{"formula": "KCaLaH6", "sg": "P-6", "xc": "HSE06", "computed band gap [eV]": 4.09}
{"formula": "Li5SmPb2", "sg": "I41/amd", "xc": "r2SCAN", "formation energy from the elements [eV/atom]": -0.46}